Ca2MgPt4Ge3 (P-4m2), -1% biaxial strain in the (110) plane by PET-OMat-S (machine-learned potential) -> V/N 19.3 Å³/atom
NiPdAu₇ (P3̄1m) by EAM (force field) -> V/N 16.1 Å³/atom